Computed values

1. AuInSiTe₄ (P222): r2SCAN's bands fitted to HSE06's (with spin-orbit coupling) band gap of the bands used, in HSE06 with spin-orbit coupling 0.67 eV
2. MgHgCd₂Se₄ (I-42m): r2SCAN's bands fitted to HSE06's (with spin-orbit coupling) band gap of the bands used, in HSE06 with spin-orbit coupling 1.50 eV
3. ordered RuGe₀.₅Si₀.₅ (P2₁), temperature: 600, bands: hse06, carriers: holes, doping: 19: r2SCAN's bands fitted to HSE06's (with spin-orbit coupling) band gap of the bands used, in HSE06 with spin-orbit coupling 0.53 eV
4. CdSbAs (Pna2₁), temperature: 900, bands: hse06, carriers: electrons, doping: 19: r2SCAN's bands fitted to HSE06's (with spin-orbit coupling) band gap of the bands used, in HSE06 with spin-orbit coupling 1.04 eV
5. YScTe2Se2 (P21/c), temperature: 600, bands: hse06, carriers: electrons, doping: 19: r2SCAN's bands fitted to HSE06's (with spin-orbit coupling) band gap of the bands used, in HSE06 with spin-orbit coupling 0.92 eV
6. wurtzite aluminum antimonide (P6₃mc), temperature: 300, bands: hse06, carriers: holes, doping: 19: r2SCAN's bands fitted to HSE06's (with spin-orbit coupling) band gap of the bands used, in HSE06 with spin-orbit coupling 1.39 eV
7. NaGaSb₄ (Pnma), temperature: 600, bands: hse06, carriers: electrons, doping: 19: r2SCAN's bands fitted to HSE06's (with spin-orbit coupling) band gap of the bands used, in HSE06 with spin-orbit coupling 0.49 eV
8. α-magnesium hydride, temperature: 300, bands: hse06, carriers: electrons, doping: 19: r2SCAN's bands fitted to HSE06's (with spin-orbit coupling) band gap of the bands used, in HSE06 with spin-orbit coupling 4.85 eV
9. In4S3 (Pnnm), temperature: 600, bands: hse06, carriers: holes, doping: 19: r2SCAN's bands fitted to HSE06's (with spin-orbit coupling) band gap of the bands used, in HSE06 with spin-orbit coupling 1.26 eV
10. ScSiTe₃ (R-3), temperature: 600, bands: hse06, carriers: electrons, doping: 19: r2SCAN's bands fitted to HSE06's (with spin-orbit coupling) band gap of the bands used, in HSE06 with spin-orbit coupling 1.09 eV
11. K₂NaAl₃Sn₁₅ (P1), temperature: 900, bands: hse06, carriers: holes, doping: 19: r2SCAN's bands fitted to HSE06's (with spin-orbit coupling) band gap of the bands used, in HSE06 with spin-orbit coupling 0.74 eV
12. Ga₄SnO₈ (C2/m): r2SCAN's bands fitted to HSE06's (with spin-orbit coupling) band gap of the bands used, in HSE06 with spin-orbit coupling 4.04 eV
13. Cu₂TiTe₃ (Pmmn), temperature: 600, bands: hse06, carriers: holes, doping: 19: r2SCAN's bands fitted to HSE06's (with spin-orbit coupling) band gap of the bands used, in HSE06 with spin-orbit coupling 0.93 eV
14. InSbSe (Pnma), temperature: 600, bands: hse06, carriers: electrons, doping: 19: r2SCAN's bands fitted to HSE06's (with spin-orbit coupling) band gap of the bands used, in HSE06 with spin-orbit coupling 1.39 eV
15. HgZn3Sb8 (P21), temperature: 600, bands: hse06, carriers: electrons, doping: 19: r2SCAN's bands fitted to HSE06's (with spin-orbit coupling) band gap of the bands used, in HSE06 with spin-orbit coupling 0.93 eV
16. AgZnAuSiTe₄ (I-4), temperature: 600, bands: hse06, carriers: holes, doping: 19: r2SCAN's bands fitted to HSE06's (with spin-orbit coupling) band gap of the bands used, in HSE06 with spin-orbit coupling 0.82 eV
17. RbBaYWO₆ (P4₂/mmc): r2SCAN's bands fitted to HSE06's (with spin-orbit coupling) band gap of the bands used, in HSE06 with spin-orbit coupling 3.88 eV
18. TlTaS₃ (Pnma), temperature: 600, bands: hse06, carriers: electrons, doping: 19: r2SCAN's bands fitted to HSE06's (with spin-orbit coupling) band gap of the bands used, in HSE06 with spin-orbit coupling 0.92 eV
19. SbSiTe₃ (R-3), temperature: 600, bands: hse06, carriers: electrons, doping: 19: r2SCAN's bands fitted to HSE06's (with spin-orbit coupling) band gap of the bands used, in HSE06 with spin-orbit coupling 0.66 eV
20. Ag₂PdO₃ (C2/m): r2SCAN's bands fitted to HSE06's (with spin-orbit coupling) band gap of the bands used, in HSE06 with spin-orbit coupling 1.16 eV
21. Cs₄CdGa₁₂Sb₆P₄ (I-43m), temperature: 900, bands: hse06, carriers: electrons, doping: 19: r2SCAN's bands fitted to HSE06's (with spin-orbit coupling) band gap of the bands used, in HSE06 with spin-orbit coupling 1.36 eV
22. CuCdAuSiTe₄ (I-4), temperature: 300, bands: hse06, carriers: electrons, doping: 19: r2SCAN's bands fitted to HSE06's (with spin-orbit coupling) band gap of the bands used, in HSE06 with spin-orbit coupling 1.03 eV
23. Cu₂MgGeTe₄ (I-42m), temperature: 600, bands: hse06, carriers: electrons, doping: 19: r2SCAN's bands fitted to HSE06's (with spin-orbit coupling) band gap of the bands used, in HSE06 with spin-orbit coupling 0.69 eV
24. Pb3GeTe3S (R3m), temperature: 300, bands: hse06, carriers: holes, doping: 19: r2SCAN's bands fitted to HSE06's (with spin-orbit coupling) band gap of the bands used, in HSE06 with spin-orbit coupling 0.30 eV